Calculated properties

a single In adatom on bare Si(100), with buckled dimers (p(2×2))
functional: r²SCAN+rVV10
remark: may depend on the cell and k-mesh
nearest Si neighbor distance at the minimum-energy binding site: 2.76 Å
elevation above the unadsorbed surface's outermost atom at the energetically lowest site: 1.45 Å
Bader partial charge at the energetically preferred site: 0.43 e
adatom spin moment magnitude (Hirshfeld) at the preferred adsorption site: 0.00 μ_B